* RuV, (110) film, about 13 Å thick, with Pt for the outermost Ru: HSE06 DOS near EF (about ±0.2 eV) 0.626 states/eV per atom